r2SCAN meta-GGA gives substitutional Cu on Al sites at the Al3Sc(111)/TaN(0001) interface (WC-type TaN, Ta-terminated) (energetically preferred site, 0.87 nm² of interface per solute atom, 1:4 surface cells matched at 0°, mismatch strain of -1.6% and -1.6% taken up by TaN) (remark: an idealized interface, with no sites tried inside the TaN) a nearest Al neighbor distance of the Cu solute of 2.77 Å, a nearest Sc neighbor distance of the Cu solute of 2.86 Å and a Voronoi volume of the Cu solute of 16.7 Å3.
RPBE predicts that the bcc Ta(110) / Al-terminated θ-CuAl2(110) junction (layers listed bottom to top, 10:4 commensurate supercell, up to 1.4% strain, close-packed directions misaligned by 3° between successive crystals) (remark: the same calculation in r2SCAN missed its lab check; an idealized interface; a lower structure may exist) has a W_ad of the Ta/CuAl2 interface with Ta below of 2.59 J m-2.
HSE06 ΔSCF on HSE06+D3(BJ) geometries gives an O atom (bonded to 1 S at 1.53 Å and 1 Al at 1.87 Å with an angle of 149°; 0.0 Å from the defect's centre; 0.2 Å into the amorphous Al2O3 from the interface) at an O dangling bond (backed by one Al) (charge +1; 0.2 Å into the amorphous Al2O3 from the interface) in a stack of a-Al2O3/ML-MoS2 (remark: atoms' shifts narrowly missed their lab check; one small model of the interface; atoms move off their sites) a defect-induced shift in the O 1s binding energy of the same atom of 0.86 eV.
ωB97M(2)//PBE0-D3(BJ) predicts that the gas-phase reaction ZnCl(NEt2) → ZnHCl + EtN=CHMe (remark: not checked against measurements) has a reaction enthalpy ΔH_r at T = 298 K of 87.5 kJ/mol.
HSE06 + Boltzmann transport with a constant mean free path predicts that CuS2 (copper disulfide) [Pnnm, no. 58] (r²SCAN meta-GGA geometry, axes labelled b, a, c from longest to shortest) (remark: the same calculation in r2SCAN missed its lab check) has an initial slope dρ_H/dB of the ordinary Hall resistivity for B ∥ a at 295 K (negative if electron-like) of 1.12 ×10⁻¹⁰ m³/C, an ordinary R_H (B ∥ b, B → 0, 295 K) of 1.73 ×10⁻¹⁰ m³/C, a normal Hall coefficient at 295 K in a weak magnetic field parallel to c (negative for n-type conduction) of 2.36 ×10⁻¹⁰ m³/C and a direction-averaged ordinary low-field Hall coefficient R_H at 295 K (negative for electrons) of 1.74 ×10⁻¹⁰ m³/C.
r2SCAN meta-GGA predicts that an O atom (bonded to 2 In, 1 Ga and 1 Zn; 3.87 Å from the defect) at interstitial H (charge -1; as a hydroxyl; nearest metals Zn at 2.3 Å, Zn at 2.4 Å, Ga at 2.5 Å, Ga at 2.6 Å and In at 2.6 Å) in amorphous mixed oxide of indium, gallium and zinc in the atomic proportions 3:1:1 (remark: such values missed their lab check; a learned potential made the glass; it may ionize in a larger cell; metals trap two of the electrons, and in HSE06 such forms are almost never as stable as charge +1) has a ¹⁷O C_Q of 1.88 MHz and an asymmetry η_Q of the quadrupole coupling tensor of 0.68.
r2SCAN+rVV10//rev-vdW-DF2 predicts that the reaction 1/2 [IrCl3]2(g) + 3/2 SiH4(g) → Ir(s) + 3/2 SiCl2(g) + 3 H2(g) (remark: this method missed its lab check, putting depositions too far uphill) has a reaction energy (electronic) of -1.89 eV, a ΔG at 200 °C with each gas at 1 bar of -3.60 eV, a ΔG at 300 °C with each gas at 1 bar of -3.92 eV and a ΔG at 400 °C with each gas at 1 bar of -4.24 eV.
transition-state theory on rev-vdW-DF2//r2SCAN+rVV10 (no better than guessing on published processes) gives the initial uptake of GeH4 with no inhibitor on H-Ge(100) (2×1, singly terminated dimer atoms) relative to a-SiO2 at a surface OH coverage of 4.1 nm⁻² (10 Pa precursor partial pressure) (remark: this method missed its lab check on sticking probabilities; first steps on ideal surfaces, not a film's selectivity; one patch of a glass that a learned potential made; the reference surface relaxed to a lower form; the slab has a lower form; this approach missed its lab check on selectivity) a log10 uptake selectivity (rate on H-terminated Ge over rate on SiO2) at 400 °C of 0.4, a log10 uptake selectivity (rate on H-terminated Ge over rate on SiO2) at 500 °C of 0.5 and a log10 uptake selectivity (rate on H-terminated Ge over rate on SiO2) at 600 °C of 0.5.